Calculated properties

Ti3TaNb2Ge4 (Amm2, orthorhombic) by OFR2 -> density of states N(E) averaged over approximately EF ± 0.4 eV 0.436 states/eV per atom
B3N2P (I-4m2, tetragonal) by rev-vdW-DF2 (remark: doubtful) -> hole effective mass (harmonic mean over directions) 0.299 m₀
ordered Na0.5Li0.5B6C (Pm, monoclinic) by MN15-L -> calculated VBM–CBM gap 1.62 eV
AuBiO2, (001)-oriented film, ~12 Å thick, indexed on the ordered crystal's axes by PBEsol+D3(BJ) -> ionization potential 4.65 eV
MgHfPd2 (Fm-3m, cubic), Zr_Hf, 1-in-8 replacement by r2SCAN -> density of states N(E) averaged over approximately EF ± 0.4 eV 0.570 states/eV per atom
Sr2NbN3 (C2/c) by HSE06 -> calculated VBM–CBM gap 3.41 eV
ZrO2 (P42/nmc), Au substituting for Zr, 1 in 16 by r2SCAN -> total magnetization of the cell 1 μ_B, largest local spin magnetic moment μ_spin 0.354 μ_B
Y4CuSeS2 (P2/m, monoclinic), P_Se, 1-in-4 replacement by HSE06 -> substitutional energy 0.27 eV